1. 2H-aluminium nitride, point defect Au_Al, charge 0, spin 1, about C1 symmetry, nucleus: Al with 4 N at 1.86 to 1.89 Å, 3.25 Å from the atom with the most spin: r2SCAN on HSE06 geometries ²⁷Al nuclear quadrupole coupling constant (NQCC) -2.68 MHz, net unpaired spin inside the atomic Voronoi polyhedron 0.001 electrons
2. alpha-Al2O3 (space group R-3c), Ga on Al's site next to N on O's site, charge +2, spin 1/2, about C1 symmetry, nucleus: Al with 5 O at 1.84 to 1.98 Å and 1 N at 1.96 Å, 1.96 Å from the atom with the most spin: r2SCAN on HSE06 geometries ²⁷Al nuclear quadrupole coupling constant (NQCC) 4.25 MHz, net unpaired spin inside the atomic Voronoi polyhedron -0.005 electrons